the reaction AlCl2F* → AlClF* + Cl* on Al/Co-terminated CoAl(110) was studied in optB88-vdW//rev-vdW-DF2 (remark: the same calculation in rev-vdW-DF2 missed its lab check), where its energy barrier for the surface reaction from the adsorbed initial state equals 0.10 eV and its E<sub>TS</sub> relative to the gas-phase reactant equals -1.94 eV. the reaction Al(CH3)F* → Al(CH3)* + F* on Ru(0001) was studied in optB88-vdW//rev-vdW-DF2 (remark: the same calculation in rev-vdW-DF2 missed its lab check), where its energy barrier for the surface reaction from the adsorbed initial state equals 1.01 eV. the reaction Rh(acac)(cod)* → Rh(acac)* + cod* on Rh(111) precovered with 3.8 NH per nm² (1.57 nm² cell, acac: acetylacetonate, cod: 1,5-cyclooctadiene) was studied in optB88-vdW//rev-vdW-DF2 (remark: the same calculation in rev-vdW-DF2 missed its lab check on clean surfaces' barriers; DFT didn't follow the whole path), where its energy barrier for the surface reaction from the adsorbed initial state equals 2.07 eV and its E<sub>TS</sub> relative to the gas-phase reactant equals 0.04 eV. cyclo[C(CCH)CCCHCH]* → CHCC(C)CHCHC* on Ir(211) was studied in rev-vdW-DF2 (remark: this method missed its lab check), where its energy barrier for the surface reaction from the adsorbed initial state equals 0.90 eV.